Simulation summary

At the r2SCAN level, CaSc<sub>2</sub>Au<sub>4</sub>Al [#166] shows an interband ε2 (3 eV) of 9.4 and an interband ε2 (5 eV) of 6.7.